H-covered AlN(0001)-2×2 with N adatoms, neutral In atom on Al's site, 1.00 nm² supercell by r2SCAN+rVV10 (remark: its k-points omit Γ, so the gap may be too wide) => calculated gap of the thin slab with its surface states (with In in the third atomic layer) 4.09 eV, calculated gap of the thin slab with its surface states (with In in the fifth atomic layer) 4.31 eV
RuSb in Pnma by TASK (remark: not checked against measurements) => ballistic conductance per area (across the (111) plane) 0.667 ×10¹⁵ S/m², ballistic conductance per area (mean over all planes) 0.611 ×10¹⁵ S/m²
H<sub>3</sub>O⁺-assisted cleavage of the Y–O bond by HF in water for the YCl<sub>2</sub>(H<sub>2</sub>O)-OY(OH)<sub>2</sub>(H<sub>2</sub>O) cluster model of Y<sub>2</sub>O<sub>3</sub>, via initial addition of the incoming ligand to the metal, 1 M etchant as a preformed complex, 3 added explicit waters by r2SCAN-D4/SMD//B3LYP-D4 (remark: this method missed its lab check; the metal has fewer neighbors than in many solids, so may react far more easily than its film; the metal may hold too few waters; ωB97M-V's barriers on metals are below measured ones; forms with a further bridge, which can be much lower, were left out) => Gibbs energy barrier at 25 °C (largest rise from the reactants or any minimum reached first) 50.6 kJ/mol, log10 of the Eyring rate per bond in s⁻¹ (25 °C, 1 mol/L of preassociated etchant) 3.9
monoclinic ZrO<sub>2</sub>, C-on-O substitution, charge +2, spin 1, on the O site with 3 Zr at a mean 2.09 Å, about C1 symmetry, nucleus: O with 4 Zr at 2.15 to 2.28 Å, 2.67 Å from the atom with the most spin by r2SCAN on HSE06 geometries (remark: this charge is never the stable one; the ground state is unsure) => quadrupole coupling eQVzz/h of ¹⁷O -0.55 MHz, net spin on the atom (in its Voronoi cell) 0.040 electrons
a-InGaZnO<sub>4</sub> at a low density of 5.24 g/cm³, O atom (bonded to 1 In and 2 Ga at 1.83 to 2.17 Å), undefected host, quenched structure no. 3 by r2SCAN with semicore states (remark: such values missed their lab check; a learned potential made the glass; the sign means little, as η is near 1) => quadrupole coupling C_Q of ¹⁷O 4.99 MHz
SiClI* → SiI* + Cl* on the Si-terminated C54-TiSi<sub>2</sub>(111) surface by optB88-vdW//rev-vdW-DF2 (remark: not checked against measurements) => reaction energy (each species adsorbed separately) 0.18 eV
beta-Ga2O3 in C2/m, C on O's site, on the O site with 3 Ga neighbours at a mean 1.87 Å, net spin 0 μB at charge +2 and 1 μB at charge +1, in a metastable form at charge +2 by DD-r2SCAN (remark: one charge is never the lowest (negative U); a lower electronic state was found; such barriers missed their lab check, and real ones can be far lower) => classical capture barrier from the configuration-coordinate curves (electron capture at charge +2) 0.56 eV, Marcus capture barrier (electron capture at charge +2) 0.57 eV
rutile SnO2 in P42/mnm, interstitial Cu, in the growth that favours it most, with chemical potentials relative to the elements of 0 eV for Cu by r2SCAN with HSE06 band edges (remark: a lower state may be missing; not checked against measurements) => formation energy with Fermi level at valence band top (charge +2) -2.42 eV, formation energy with Fermi level at valence band top (charge +1) -0.20 eV, formation energy with Fermi level in mid gap 0.44 eV
amorphous HfO2 with 6.7 OH per nm², reaction O-H* + HfCp(NMe2)3 → O-Hf(C5H5)(NMe2)2* + HNMe2 (HfCp(NMe2)3 = (cyclopentadienyl)tris(dimethylamido)hafnium) at a full inhibitor layer of benzenethiol (bound by PhSH + OH* → C6H5S* + H2O; 4.2 per nm²), 1.19 nm² cell by r2SCAN+rVV10 (remark: not checked against measurements; a surface atom is drawn up, over an unknown barrier; one patch of a glass that a learned potential made; the separated products may be too high) => reaction energy (from the separated reactants to the separated products) 0.58 eV
diamond-cubic Ge, substitutional Se impurity, charge state 0, 1×10²⁰ defects per cm³ by PBEsol (partly with r2SCAN force constants) + T-matrix and Boltzmann transport (remark: the same calculation in r2SCAN missed its lab check; rough, as its electronic state depends on the k-points; the host's gap nearly or wholly closes in this functional; the force constants are rough) => lattice thermal conductivity at 300 K (with only the defect's mass change) 49.8 W/(m K), lattice thermal conductivity at 300 K (with only the defect's force-constant change) 32.7 W/(m K)
two-atom system of uncharged Sc and Kr in free space, for the lowest-energy unrestricted determinant found by scalar-relativistic r2SCAN => expectation value of S² (1.2 Å apart) 3.76, expectation value of S² (1.3 Å apart) 0.76, expectation value of S² (1.4 Å apart) 0.76, expectation value of S² (1.5 Å apart) 0.76, expectation value of S² (1.6 Å apart) 0.77, expectation value of S² (1.8 Å apart) 0.80
F on O's site in amorphous In-Ga-Zn oxide (In:Ga:Zn = 4:1:1), at an O site originally bonded to In at 2.11 Å, In at 2.11 Å, In at 2.11 Å by r²SCAN (remark: a learned potential made the glass; not checked against measurements; one site in one model; may include the glass's own relaxation; in a larger cell the conduction band may take its electrons) => transition level below conduction band (+1/-1) -1.06 eV
the aqueous cleavage of the Ge-Si bond of Ge(OSiH3)3-SiH3 (a cluster model of SiGe under its native oxide) by F⁻, 3 further explicit waters, etchant at 1 mol/L, associative path by PBE0-D3(BJ)/SMD//B3LYP-D4 (remark: this method missed its lab check) => Gibbs energy of the reactant complex relative to the separated reactants (25 °C) 35.3 kJ/mol, Gibbs energy of the intermediate relative to the separated reactants (adduct, 25 °C) 19.8 kJ/mol, Gibbs energy of the second transition state relative to the separated reactants (Ge-O forms, Ge-Si breaks and H transfer, 25 °C) 165.4 kJ/mol, Gibbs energy of the product complex relative to the separated reactants (25 °C) 8.5 kJ/mol
hydroxylated α-Al<sub>2</sub>O<sub>3</sub> substrate, (0001) face, bridging OH site density 15.3 nm⁻², reaction O-HfCl3* + H2O → O-HfCl2(OH)* + HCl (co-reactant's ligand exchange; following O-H* + HfCl4 → O-HfCl3* + HCl; the grafted Hf is bonded to one O and two OH of the surface), 1.37 nm² surface cell by r2SCAN+rVV10 (remark: this method missed its lab check on barriers) => activation barrier (from the adsorbed state) 0.74 eV, transition-state energy (relative to the separated reactants) -0.03 eV, reverse barrier (from the adsorbed products) 0.14 eV, overall barrier (largest rise from any state to a later one, desorption included) 1.17 eV
amorphous mixed oxide of indium, gallium and zinc in the atomic proportions 1:1:4, O atom (bonded to 4 Zn; to 1 Ga and 3 Zn without the defect; 2.60 Å from the defect) at an O vacancy (charge +2; the missing O was bonded to 1 Ga and 3 Zn; nearest metals Zn at 2.2 Å, Zn at 2.4 Å, Ga at 2.4 Å, Zn at 2.6 Å and Ga at 3.1 Å) by r²SCAN (remark: not checked against measurements; a learned potential made the glass; without the cell's charged background, about 0.2 eV higher per unit of positive charge; with the core hole its sign may differ) => initial-state O 1s binding-energy shift (relative to its element's mean in the defect-free film) -0.13 eV, initial-state O 1s binding-energy shift (relative to the same atom without the defect) 0.10 eV
a-AlOF, reaction Al* + 3 F* + 3 Si(CH3)3(OCH3)(g) → Al vacancy + Al(OCH3)3(g) + 3 SiF(CH3)3(g) at a top Al atom (originally bonded to 4 F and 2 O), reconstructed surface, 1.39 nm² cell by HSE06-D3(BJ)//r2SCAN+rVV10 (remark: r2SCAN+rVV10 missed its lab check on which materials etch; one site of one small amorphous model) => overall reaction energy per atom removed 5.22 eV
ionizing collision of an electron with a free SiF<sub>4</sub> molecule producing SiF<sub>3</sub> + F⁺ + 2e by B2GP-PLYP-D3(BJ)//ωB97X-D3(BJ) (remark: not checked against measurements) => thermochemical threshold energy at 0 K 24.32 eV
the product complex of the gas-phase reaction Hf(CH3)2Cp2 + Si(NH2)4 → Hf(NHSi(NH2)3)(CH3)2Cp + CpH, singlet; second reactant: a molecular model of an amino group; surface modeled: silicon nitride by ωB97X-D3(BJ) => H-C distance (bond that the reaction forms) 1.10 Å, H-C Mayer bond order (bond that the reaction forms) 0.90
amorphous mixed oxide of indium, gallium and zinc in the atomic proportions 1:3:6, O atom (bonded to 1 In and 3 Zn; 3.08 Å from the defect) at an O vacancy holding one H (charge +1; as H on metal; the missing O was bonded to 1 Ga and 3 Zn; nearest metals Zn at 1.7 Å, Zn at 1.9 Å, Zn at 2.2 Å, Ga at 2.9 Å and Zn at 2.9 Å) by HSE06 on r2SCAN geometries (remark: such values missed their lab check; a learned potential made the glass) => quadrupole coupling C_Q of ¹⁷O 2.23 MHz
S substituting for Al at the Σ5 (210)[001] symmetric tilt grain boundary in RuAl with the CsCl structure, replacing the most tightly squeezed aluminum atom, one solute atom for every 1.19 nm² by r²SCAN (remark: not checked against measurements) => segregation energy from a substitutional site in bulk RuAl (negative if bound) -1.03 eV
Pca2_1 HfO<sub>2</sub>:(Al,Si) with 6.25% Al and 3.12% Si on the cation sublattice and 1.56% charge-compensating V_O on the O sublattice, zero external stress, one Hf<sub>29</sub>Al<sub>2</sub>SiO<sub>63</sub> SQS supercell, one domain, index 1 for the long axis and 3 for the polar axis, pointing along P relative to fluorite by r2SCAN+rVV10 => clamped-ion piezoelectric constant e33 0.49 C/m², internal-strain part of the piezoelectric constant e33 -2.15 C/m², clamped-ion elastic constant C33 470 GPa
cubic InP in F-43m, Si-on-P substitution, charge -1, atom: P with 4 In at 2.54 to 2.58 Å, 4.2 Å from the defect by PBEsol ΔSCF on r2SCAN geometries (remark: such values missed their lab check, which had only other elements; one k-point can split like atoms by about 0.3 eV) => core-level P 2p binding-energy shift (relative to the perfect crystal) -0.27 eV
Al-doped InGaZnO<sub>4</sub> (R3m, 6.25% of Zn sites, 7.7×10²⁰ cm⁻³), gallium and zinc occupying different crystal layers, neutral dopant superlattice, r2SCAN cell parameters of the undoped host, SOC excluded by LAK on r2SCAN geometries (remark: not checked against measurements) => Fermi level above the conduction band edge 0.966 eV
pristine molybdenum (110) substrate, C atom (bonded to 2 H, N and C; one of 2 alike) of intact adsorbed SiMe3(NEt2), adsorbate coverage of 0.89 per nm² by RPBE ΔSCF on r2SCAN+rVV10 geometries (remark: its lab check passed, but had no case like this) => core-level C 1s binding energy (from the Fermi level, calibrated to one measured line) 285.97 eV
single Ru adatom on the Rh(110) surface by transition-state theory on RPBE with PBEsol's prefactor (remark: the same calculation in r2SCAN+rVV10 missed its lab check on barriers; functionals disagree on its spin) => rate per path of hopping in the second easiest direction (25 °C) 2.2e-12 s⁻¹, rate per path of hopping in the second easiest direction (100 °C) 1.3e-07 s⁻¹, rate per path of hopping in the second easiest direction (250 °C) 0.038 s⁻¹, rate per path of hopping in the second easiest direction (400 °C) 41 s⁻¹
GaAs in F-43m, Si_Ga at the ESF on the (111) plane, q = +1, with respect to the same defect in the bulk on the polar fault's low-energy side by PBEsol on rescaled r2SCAN geometries (VASP) (remark: not checked against measurements; uncertain by about 0.005 eV from the potential step across the fault) => site energy (1.2 Å from the fault's middle towards the anion face, in cubic stacking) -0.017 eV, site energy (2.0 Å from the fault's middle towards the cation face, in hexagonal stacking) 0.000 eV
In-Ga-O in the amorphous phase (In:Ga at. ratio 1:2), Ga atom (bonded to 4 O; 3.37 Å from the defect) at an O vacancy (charge 0; the missing O was bonded to 2 In and 2 Ga; nearest metals Ga at 1.5 Å, In at 1.9 Å, In at 2.3 Å, Ga at 2.5 Å and Ga at 3.4 Å) by LAK on r2SCAN geometries (remark: such values missed their lab check; a learned potential made the glass) => quadrupole coupling C_Q of ⁷¹Ga -15.6 MHz
gaseous MoCl5(NMe3)⁺, triplet, in loosely held pieces, cation of: pentachloro(trimethylamine)molybdenum by ωB97X-D3(BJ) => Hirshfeld charge on the Mo atom 0.65 e, least positive Hirshfeld charge on one Cl atom -0.17 e, most positive Hirshfeld charge on one Cl atom 0.05 e, Hirshfeld spin population on the Mo atom 0.82, lowest Hirshfeld spin population on one Cl atom -0.01, highest Hirshfeld spin population on one Cl atom 0.06
amorphous SiO<sub>2</sub> with 4.1×10¹⁴ OH/cm², H2 adsorbed on a full inhibitor layer of 1,2,4-triazole (bound by triazole + OH* → C2H2N3* + H2O; 3.4 per nm²), 1.45 nm² supercell by transition-state theory on rev-vdW-DF2//r2SCAN+rVV10 (remark: r2SCAN+rVV10 missed its lab check on layers' densities and losses; one patch of a glass that a learned potential made; the slab has a lower form) => log10 of the rate constant of molecular desorption in s⁻¹ (150 °C) 12.8, log10 of the rate constant of molecular desorption in s⁻¹ (250 °C) 12.9, log10 of the rate constant of molecular desorption in s⁻¹ (350 °C) 13.0, log10 of the rate constant of molecular desorption in s⁻¹ (450 °C) 13.0
Heusler ScPt<sub>2</sub>In, r²SCAN geometry by r2SCAN + spin-orbit coupling (remark: the lattice has imaginary phonons at 295 K in one or more functionals) => ballistic conductance per area (across the (001) plane) 0.675 ×10¹⁵ S/m², ballistic conductance per area (across the (110) plane) 0.749 ×10¹⁵ S/m², ballistic conductance per area (across the (111) plane) 0.794 ×10¹⁵ S/m²
AlN(10-10), with one F on each top Al and one H on each top N, after adsorbing 6.5 HF per nm², reaction HF(g) → HF(surface, split or whole), 0.93 nm² surface cell by RPBE//r2SCAN+rVV10 (remark: not checked against measurements; a rebuilt layer, which a real surface needn't reach) => mean reaction energy (from zero up to this coverage) -0.87 eV, mean reaction energy (from 4.3 per nm² up to this coverage) -1.04 eV
perovskite SrTiO<sub>3</sub>:Hf (1 Hf_Ti per 4 f.u.), (001) layer lattice-matched to LaNiO<sub>3</sub> by in-plane strain, P4 symmetry by DFT-LDA (remark: not checked against measurements; for one orientation of the dopants) => strain energy relative to the stress-free cell 122.4 meV per formula unit, mean in-plane stress (positive if tensile) -11.1 GPa, imposed biaxial strain (positive if tensile) -3.69 %